First-principles data

BaAg2S2 (space group I4_1/amd, no. 141) by r2SCAN+rVV10 => shear modulus μ 14.3 GPa, E 38.5 GPa, Poisson's ratio 0.35, crystallographic density Dx 5.30 g/cc, bulk modulus B 39.5 GPa, universal anisotropy index A^U 2.8
ErV6Sn6 (space group P6/mmm, no. 191) by r2SCAN => shear modulus μ 88.0 GPa, E 215 GPa, Poisson's ratio 0.22, crystallographic density Dx 8.26 g/cc, bulk modulus B 130 GPa, universal anisotropy index A^U 0.05